HSE06-D3(BJ)//r2SCAN+rVV10 run on α-cristobalite SiO2(101) with a single-silanol density of 4.9 nm⁻², reaction O-H* + SiMe3(NHSiMe3) + MeNH2 → O-SiMe3* + SiMe3(NH2) + MeNH2 (first ligand exchange), simulation box cross-sectional area: 1.63 nm2 (remark: not checked against measurements) finished: joint adsorption energy of both molecules before reaction, negative if bound = -1.81 eV, E(separated products) − E(separated reactants) = -0.79 eV, reaction energy at the best site found, after byproduct desorption and relative to the separated reactants = -0.88 eV
LDA + Landauer transport run on V(110)–W(110) contact (bcc/bcc), lower crystal first, 9:8 ratio of surface cells, max. strain 0.1%, 19° between close-packed directions of adjacent crystals (remark: the same calculation in r2SCAN missed its lab check; an idealized interface; its magnetic state is unsure) finished: spin-up resistance-area product = 2.46 fΩ m², spin-down specific resistance = 2.46 fΩ m²
optB86b-vdW on r2SCAN geometries run on nickel disilicide in Fm-3m, no. 225, copper on the nickel site, chemical potentials bounded by the elemental phases or spontaneous vacancy formation, competing compounds not considered (remark: not checked against measurements) finished: Cu impurity formation energy in the Ni-rich limit, referenced to bulk Cu = 1.82 eV, Cu impurity formation energy in the Si-rich limit, referenced to bulk Cu = 0.84 eV
RPBE run on beryllium selenide in F-43m, no. 216, tensile axis ∥ [111], all other σij = 0 finished: true tensile stress at 1% strain = 1.44 GPa, true tensile stress at 2.5% strain = 3.47 GPa, true tensile stress at 5% strain = 6.48 GPa, true tensile stress at 7.5% strain = 8.89 GPa, true tensile stress at 10% strain = 10.5 GPa, true tensile stress at 12.5% strain = 10.8 GPa
HSE06 on r2SCAN geometries run on amorphous Ga-Zn oxide (Ga:Zn = 5:1), Zn atom (bonded to 4 O; 3.54 Å from the defect) at an O vacancy with one H 2.1 Å away (charge -1; as H on metal; the missing O was bonded to 3 Ga; the metals nearest to the vacant site are Ga at 1.5 Å, Ga at 1.7 Å, Ga at 2.5 Å, Ga at 3.5 Å and Zn at 3.5 Å) (remark: such values missed their lab check; a learned potential made the glass; metals trap two of the electrons; the sign means little, as η is near 1) finished: ⁶⁷Zn quadrupolar coupling constant C_Q = -21.2 MHz
r2SCAN+rVV10 run on clean Si(111)-(2×2) adatom reconstruction, reaction Si2Cl6(g) → SiCl3* + SiCl3* (dissociative adsorption; SiCl3 goes to the Si rest atom and SiCl3 to the Si adatom) at an adatom and the nearest rest atom (bare Si and bare Si), slab model with a 1.54 nm² lateral cell finished: length of the shorter of the two new Si–Si bonds in the product = 2.34 Å, product Si-Si bond distance (longer of the two bonds formed) = 2.35 Å
r2SCAN+rVV10 run on glassy SiO_x at x = 1.75 (Si40O70 structural model), reaction Si-O + H2 → Si-H + H-O of one molecule with one Si-O bond, reactant geometry with the molecule by one typical bond, r(Si–O) = 1.62 Å, θ(Si–O–Si) = 125°, CN(attacked Si) = 4 O, CN(leaving O) = 2 Si (remark: the glass is a bond-switching model) finished: Si···O separation of the attacked centre and the leaving atom = 1.63 Å, distance between the attacked Si and the attacking H of the molecule = 3.40 Å, d(H_attacking–H_transferred) = 0.74 Å, internuclear distance r from the migrating H to the leaving-group O = 4.09 Å
TASK run on O vacancy with added F near the interface of SiO2 on the polar faces of GaN, a-SiO2/GaN(000-1) N-face, interface 2, 1.4 Å into the a-SiO2 (remark: one site in one model; shallow levels aren't counted; its depth differs with its charge) finished: q(EF = E_VBM), GaN = 1 e, stable charge state at the CBM of GaN = -1 e
RPBE//rev-vdW-DF2 run on MoO2Br2 adsorbed on Si-terminated tetragonal MoSi2(112) precovered with 16.9 Si per nm², 1.24 nm² cell (remark: the same calculation in rev-vdW-DF2 missed its lab check on clean surfaces; the surface itself rearranges; the layer rearranges into a lower form than its reference; the layer has a lower arrangement that the search missed) finished: adsorption energy, with more negative values meaning stronger binding = -1.08 eV
binary-encounter-Bethe (BEB) theory on G0W0 levels//ωB97X-D3(BJ) run on gaseous Co(SiH3)(CO)2, name: dicarbonyl(silyl)cobalt (remark: not checked against measurements; a ground state's spin is unsure) finished: total EI cross section (70 eV) = 14.2 Å², total EI cross section (100 eV) = 14.2 Å², total EI cross section (200 eV) = 12.1 Å², total EI cross section (500 eV) = 7.63 Å², total EI cross section (1000 eV) = 4.79 Å²
DFT-PBEsol run on N adatom on bare InAs(110) (remark: not checked against measurements; the adatom is metastable, as it's lower once it enters or rearranges the surface) finished: E_ads (vs. isolated atom, negative = bound) = -3.063 eV
a mean-field microkinetic model on optB88-vdW//rev-vdW-DF2 (worse than guessing on published processes) run on thermal Rh ALD on Rh(100) using sequential pulses of Rh(EtCp)(chd), O2 and H2, doses: 10 Pa for 2 s then 100 Pa for 10 s then 100 Pa for 10 s, with 5 s purges, chd: 1,3-cyclohexadiene (remark: this model missed its lab check; the model has no sink for the precursor's carbon, so any that stays limits growth; saturation is unsure, as dense layers rebuild the surface; self-limited growth) finished: net Rh gain per ALD cycle at a substrate temperature of 300 °C = 2.7 atoms/nm², net Rh gain per ALD cycle at a substrate temperature of 400 °C = 2.6 atoms/nm²
rev-vdW-DF2 run on C2 on Al/Ir-terminated IrAl(110) with 15.6 preadsorbed Al atoms/nm², slab area 1.02 × 10⁻¹⁴ cm² per cell (remark: the surface itself rearranges) finished: ΔWF on adsorption = -0.07 eV, highest-frequency harmonic mode of the adsorbate = 1573 cm⁻¹
harmonic transition-state theory on RPBE//rev-vdW-DF2 run on the reaction Ta(CH3NCH2)(N(CH3)2)4* → Ta(N(CH3)2)4* + CH3NCH2* on N-terminated ε-TaN(10-11) finished: log10 of the forward rate constant in s⁻¹ at 200 °C = 11.8, log10 of the forward rate constant in s⁻¹ at 300 °C = 12.1, log10 of the forward rate constant in s⁻¹ at 400 °C = 12.2, log10 of the reverse rate coefficient in s⁻¹ per surface site at 300 °C, for unit coverages of the reacting species = -8.0
DD-r2SCAN run on diamond-cubic germanium in Fd-3m, no. 227, substitutional arsenic dopant neighboring a substitutional bismuth dopant, total magnetic moment 1 μB for q = +1 and 0 μB for q = 0 (remark: one charge is never the lowest (negative U); it has rearranged away from the named sites; one vibration describes it poorly; from an extrapolated curve; such values missed their lab check) finished: dimensionless Huang–Rhys coupling constant S for the defect relaxing in charge state +1 from its charge 0 geometry = 58, dimensionless Huang–Rhys coupling constant S for the defect relaxing in charge state 0 from its charge +1 geometry = 45
G0W0@ωB97X-D3(BJ)//ωB97X-D3(BJ) run on gaseous SiH(SH), name: hydrido(sulfanyl)silicon finished: IE of occupied level 1, numbered from the top with degenerate levels merged = 9.3 eV, IE of occupied level 2, numbered from the top with degenerate levels merged = 10.7 eV, IE of occupied level 3, numbered from the top with degenerate levels merged = 12.1 eV, IE of occupied level 4, numbered from the top with degenerate levels merged = 13.8 eV, IE of occupied level 5, numbered from the top with degenerate levels merged = 16.8 eV
rev-vdW-DF2 run on reaction Ir(CH2CHCHCH2)(Cp)* → Ir(Cp)* + CH2CHCHCH2* on Ir(111) precovered with 5.6 NH per nm², slab area 1.61 × 10⁻¹⁴ cm² per cell (remark: this method missed its lab check on clean surfaces' barriers; the layer has a lower arrangement that the search missed; counts from the reactant's rearranged layer; the top may be too high, as its layer is in a higher form than the reactant's; the search may have missed a lower arrangement of the layer; DFT didn't follow the whole path; it binds differently on the clean surface; the clean surface's value is doubtful) finished: difference in gas-referenced transition-state energy between the covered and clean surfaces (covered − clean) = 1.91 eV
PW6B95-D3(BJ)//ωB97X-D3(BJ) run on reactant complex of the gas-phase abstraction Ru(C2H5)Cp(CO)2 + F → Ru(CH3CH)Cp(CO)2 + HF, doublet spin state (remark: not checked against measurements) finished: H(298 K) − ΣH(free reactants, 298 K) = -166.1 kJ/mol
RPBE on rescaled r2SCAN geometries run on RuO2 in P42/mnm, B migration by the interstitial mechanism (remark: not checked against measurements; run without spin, though r2SCAN would give the crystal moments) finished: Em (3D diffusion, without ZPE) = 2.35 eV, activation energy for three-dimensional migration including r2SCAN zero-point energy = 2.30 eV
binary-encounter-Bethe (BEB) theory on G0W0 levels//ωB97X-D3(BJ) run on gaseous SbCl2(NMe2), name: dichloro(dimethylamido)antimony (remark: not checked against measurements) finished: total EI cross section (10 eV) = 0.118 Å², total EI cross section (12 eV) = 0.830 Å², total EI cross section (15 eV) = 3.28 Å², total EI cross section (20 eV) = 7.93 Å², total EI cross section (30 eV) = 14.3 Å², total EI cross section (50 eV) = 19.0 Å²
DFT-HSE06 run on cubic diamond (carbon), substitutional beryllium dopant neighboring a substitutional beryllium dopant, charge q = 0, electron spin 1, symmetry ≈ C_3v (remark: such values missed their lab check; not corrected for spin contamination) finished: ZFS parameter D (spin-spin only) = 1785 MHz, unsigned ZFS E value (electron spin dipolar term only) = 0.00 MHz
LAK with a full core hole on r2SCAN geometries run on a-InGaZnO (In:Ga:Zn = 1:1:2), O atom (neighbours Ga at 1.83 Å (which has 4 O), Ga at 1.85 Å (4 O), Zn at 2.14 Å (4 O); 3.19 Å from the defect) at an O vacancy (charge 0; the missing O was bonded to 1 In and 2 Zn; nearest metals Zn at 1.9 Å, Zn at 2.0 Å, Ga at 2.7 Å, In at 2.7 Å and Zn at 3.5 Å) (remark: such values missed their lab check; a learned potential made the glass) finished: change in oxygen K-edge X-ray absorption onset energy from that of the same atom without the defect = 0.39 eV, O K-edge XANES centroid shift (same atom, with defect minus without) = 0.19 eV
DFT-r2SCAN run on F on N's site with added H near the interface of Si3N4 on the polar faces of GaN, 1.2 Å inside GaN from interface 1, Si3N4/GaN on the (0001) Ga face (remark: one site in one model; not checked against measurements) finished: dissociation energy for release of a free H atom, defect charge q = +1 in both initial and final states = 2.78 eV, E_bind(H) (isolated-atom reference, exothermic positive, EF = E_CBM of GaN) = 2.16 eV
ωB97M-V//ωB97X-D3(BJ) run on gas-phase dissociative ionization e⁻ + In(OH)(Me-amd)2 → In(OH)(Me-amd)⁺ + Me-amd + 2 e⁻, Me-amd: N,N'-dimethylacetamidinato (remark: not checked against measurements) finished: thermochemical threshold Eth(0 K) = 9.42 eV
DFT-r2SCAN run on a-InGaZnO (In:Ga:Zn = 5:1:6), In atom (bonded to 5 O; 3.44 Å from the defect) at an O vacancy with one H 2.1 Å away (charge -1; as H on metal; the missing O was bonded to 2 In and 2 Zn; the metals nearest to the vacant site are In at 1.4 Å, Zn at 2.2 Å, Zn at 2.6 Å, Zn at 2.7 Å and In at 2.7 Å) (remark: such values missed their lab check, which had only other elements; a learned potential made the glass; the structure isn't a minimum in HSE06; it may ionize in a larger cell; metals trap two of the electrons, and in HSE06 such forms are almost never as stable as charge +1) finished: ¹¹⁵In quadrupolar coupling constant C_Q = 126 MHz, ηQ = 0.69
r2SCAN+rVV10 run on polar o-phase (Pca21) HfO2 (111) film with 6 layers of metal ions and vacuum on both sides, 1×2 slab, polar direction c, coverage of 2 OH⁻ (positive face) and 2 H⁺ (negative face) per 90 Å² cell, 1 substitutional Si per cell on the Hf sublattice in the negative face's first cation plane (remark: not checked against measurements) finished: E_sol (α-cristobalite in, m-HfO2 out) = 0.767 eV per Si
RPBE ΔSCF on r2SCAN+rVV10 geometries run on uncovered (111) face of CoSi2 with a terminal silicon–cobalt–silicon trilayer, C atom (bonded to 3 H and C; one of 3 alike) of intact adsorbed tBuOH, surface concentration Γ = 0.91 nm⁻² (remark: its lab check passed, but had no case like this; the hole is probably overscreened in this small cell) finished: BE(C 1s) relative to the Fermi edge with single-line experimental calibration = 285.18 eV
PBEsol on HSE06 geometries run on monoclinic ZrO2 in P21/c, N on O's site next to Si on Zr's site, charge +2, spin 1/2, on the O site with 3 Zr at a mean 2.09 Å, about C1 symmetry, nucleus: O with 1 Si at 1.71 Å and 2 Zr at 2.16 to 2.21 Å, 2.38 Å from the atom with the most spin finished: Fermi contact hyperfine coupling a_iso of ¹⁷O = -22.3 MHz, anisotropic part b of the ¹⁷O hyperfine interaction (A∥ = a_iso + 2b) = -7.66 MHz, e²qQ/h for ¹⁷O = -3.41 MHz, spin density integrated over the atom's Voronoi cell = 0.049 electrons
LAK on r2SCAN geometries run on amorphous In-Ga-Zn oxide (In:Ga:Zn = 1:3:6), H atom (neighbours Ga at 1.64 Å (which has 3 O), Zn at 2.11 Å (3 O); nearest O at 2.62 and 2.77 Å) at an O vacancy holding one H (charge +1; as H on metal; the missing O was bonded to 1 Ga and 3 Zn; nearest metals Ga at 1.8 Å, Zn at 2.0 Å, Zn at 2.3 Å, Zn at 2.8 Å and Ga at 3.4 Å) (remark: such values missed their lab check, which had only other elements; a learned potential made the glass) finished: NQCC C_Q for ²H = 0.069 MHz, ηQ = 0.04
rev-vdW-DF2 on r2SCAN+rVV10 geometries run on amorphous In2O3, reaction In-O + NH3 → In-NH2 + H-O of one molecule with one In-O bond, at one 2.16 Å bond picked as typical, with the attacked In bonded to 6 O, and the leaving O to 4 In at angles of 100°, 110° and 127° to the bond (remark: not checked against measurements; a learned potential made the glass; other bonds change too; the search is unsure in glasses with a metal) finished: energy of the pre-reaction complex relative to the gas-phase molecule and the bare glass = 2.49 eV
DFT-r2SCAN run on alpha-Al2O3 in R-3c, Hf on Al's site next to Hf on Al's site, in its lowest form at each charge (remark: the supercell may bias an open shell's anisotropy; not checked against measurements) finished: slope of defect formation energy vs. (001) biaxial tensile strain, charge state -1, Fermi level at VBM = -662 meV/%, rate of change of the formation energy with uniaxial-stress tensile strain along [100], q = -1, Fermi energy at the valence band edge, lowest value over orientations = -272 meV/%, max. dE_f/dε over orientations (uniaxial stress ∥ [100], tensile ε > 0, q = -1, EF = E_VBM) = -213 meV/%
HISS run on Si dangling bond (backed by three C) with added NH2 near the interface of SiO2 on the polar faces of 4H-SiC (model 3), interface 1 (SiO2 on the silicon face, (0001), of 4H-SiC), 0.7 Å into the 4H-SiC (remark: one site in one model; shallow levels aren't counted; a lower structure may be missing; its depth differs with its charge) finished: stable net charge throughout the forbidden gap of the 4H polytype of SiC = 0.00 e